Calculated properties

At the PBE level, AlLaO6Y2 (P3m1, no. 156) (remark: doubtful) shows a harmonic mean of the directional hole effective masses of 8.001 m₀.